Computed values

According to RPBE on r2SCAN geometries, lanthanum diffusion via vacancies in NTi2 (P42/mnm) (substituting for Ti, as a complex with a vacant Ti site) (remark: not checked against measurements; activation energies built on it missed their lab check) has a diffusion barrier along [001] of 3.15 eV, an upper bound on the migration barrier for three-dimensional diffusion of 3.55 eV and a peak energy of the highest impurity–vacancy exchange step, measured from the most strongly bound impurity–vacancy pair of 3.15 eV.
According to optB86b-vdW on r2SCAN geometries, silver diffusion via vacancies in AlSc (Pm-3m) (substituting for Sc, as a complex with a vacant Sc site) (remark: not checked against measurements; the whole cell distorts, so it may depend on the cell's size; an upper bound; activation energies built on it missed their lab check) has a migration barrier in all three dimensions of 1.53 eV and a peak energy of the highest impurity–vacancy exchange step, measured from the most strongly bound impurity–vacancy pair of 1.45 eV.
At the PBEsol on r2SCAN geometries level, scandium diffusion via vacancies in CZr (Fm-3m) (substituting for Zr, as a complex with a vacant Zr site) (remark: not checked against measurements; a lower path may be missing; activation energies built on it missed their lab check) shows a migration barrier in all three dimensions of 5.99 eV and a peak energy of the highest impurity–vacancy exchange step, measured from the most strongly bound impurity–vacancy pair of 4.74 eV.
According to PBEsol on r2SCAN geometries, platinum diffusion via vacancies in RuSi (Pm-3m) (substituting for Ru, as a complex with a vacant Ru site) (remark: not checked against measurements; an upper bound; activation energies built on it missed their lab check) has a migration barrier in all three dimensions of 4.01 eV and a peak energy of the highest impurity–vacancy exchange step, measured from the most strongly bound impurity–vacancy pair of 2.95 eV.
According to PBEsol on r2SCAN geometries, K migration by the vacancy mechanism in RhAl (Pm-3m) (on Al's site, paired with a vacancy of Al) (remark: not checked against measurements; an upper bound; activation energies built on it missed their lab check) has a migration barrier in all three dimensions of 1.94 eV and a peak energy of the highest impurity–vacancy exchange step, measured from the most strongly bound impurity–vacancy pair of 0.60 eV.
At the optB86b-vdW on r2SCAN geometries level, niobium interstitial migration in N3Ta4 (I4/mmm) (vacancy-ordered rock-salt structure) (remark: not checked against measurements) shows an activation energy for migration within the (001) plane of 2.13 eV, a migration barrier in all three dimensions of 2.85 eV and a solution energy at the highest saddle point, relative to bulk Nb of 10.70 eV.
At the DFT-HSE06 level, the sulfur–vacancy pair moving on the carbon sublattice in diamond (C) (path: the lowest for long-range travel, charge 0) shows an activation barrier for hopping of 8.25 eV.
At the DFT-PBEsol level, diffusion of the interstitial H along the (131) twin boundary in C54 TiSi2 (axes labelled shortest to longest as a, b, c) (remark: not checked against measurements) shows a diffusion barrier along [10-1] of 0.86 eV, a migration activation energy in-plane, at right angles to [10-1] of 0.89 eV, a lowest-direction migration energy relative to bulk of 0.42 eV and a migration barrier in the easiest direction minus the bulk's, plus the segregation energy of 0.09 eV.
According to PBEsol on r2SCAN geometries, gallium diffusion via vacancies in NV (P-6m2) (substituting for N, as a complex with a vacant N site) (remark: not checked against measurements; a structure wasn't relaxed in its final electronic state; an upper bound; activation energies built on it missed their lab check) has an activation energy for migration within the (001) plane of 3.16 eV, an upper bound on the migration barrier for three-dimensional diffusion of 4.50 eV and a peak energy of the highest impurity–vacancy exchange step, measured from the most strongly bound impurity–vacancy pair of 1.08 eV.
At the DFT-PBEsol level, diffusion of the pair of substitutional Ag and a vacancy on Al sites along the Σ5 (310)[001] symmetric tilt grain boundary in L12 Al3Sc (remark: not checked against measurements) shows a diffusion barrier along [001] of 1.15 eV, a diffusion barrier along [1-30] of 2.45 eV, a lowest-direction migration energy relative to bulk of 0.01 eV and a migration barrier in the easiest direction minus the bulk's, plus the segregation energy of -1.48 eV.
At the RPBE on r2SCAN geometries level, beryllium diffusion via vacancies in Ir (Fm-3m) (substituting for Ir, as a complex with a vacant Ir site) (remark: not checked against measurements) shows a migration barrier in all three dimensions of 1.63 eV, a peak energy of the highest impurity–vacancy exchange step, measured from the most strongly bound impurity–vacancy pair of 0.26 eV and an E_b(solute–vacancy), with E_b > 0 for attraction of -0.08 eV.
According to DFT-r2SCAN, cadmium diffusion via vacancies in Os (P63/mmc) (substituting for Os, as a complex with a vacant Os site) (remark: not checked against measurements) has an activation energy for migration within the (001) plane of 3.22 eV, an upper bound on the migration barrier for three-dimensional diffusion of 3.38 eV, a peak energy of the highest impurity–vacancy exchange step, measured from the most strongly bound impurity–vacancy pair of 1.22 eV and an E_b(solute–vacancy), with E_b > 0 for attraction of 0.68 eV.
At the RPBE on r2SCAN geometries level, Cu migration by the vacancy mechanism in Ni2Al3 (P-3m1) (on Ni's site, paired with a vacancy of Ni) (remark: not checked against measurements; activation energies built on it missed their lab check) shows an activation energy for migration within the (001) plane of 2.55 eV, an upper bound on the migration barrier for three-dimensional diffusion of 2.56 eV and a peak energy of the highest impurity–vacancy exchange step, measured from the most strongly bound impurity–vacancy pair of 1.75 eV.
According to PBEsol on r2SCAN geometries, Co migration by the vacancy mechanism in TaN (P-62m) (on Ta's site, paired with a vacancy of Ta) (remark: not checked against measurements; a lower path may be missing; activation energies built on it missed their lab check) has a diffusion barrier along [001] of 3.62 eV and a peak energy of the highest impurity–vacancy exchange step, measured from the most strongly bound impurity–vacancy pair of 1.10 eV.
At the PBEsol on r2SCAN geometries level, rhodium interstitial migration in N2TaTi (I41/amd) (ordered phase of the alloy) (remark: not checked against measurements) shows a diffusion barrier along [100] of 0.79 eV, a migration barrier in all three dimensions of 0.89 eV and a solution energy at the highest saddle point, relative to bulk Rh of 8.95 eV.
At the DFT-PBEsol level, diffusion of the Al self-interstitial along the coincidence interface of RuAl(110) with O-terminated α-quartz SiO2(0001) (surface cell ratio 10:6, misorientation 0°, ε1 = 1.1% and ε2 = -1% in SiO2) (remark: the same calculation in r2SCAN missed its lab check; an idealized interface; not relaxed in its magnetic state; the interface was relaxed in a higher electronic state) shows a diffusion barrier along [001] of 1.89 eV and a diffusion barrier along [1-10] of 1.72 eV.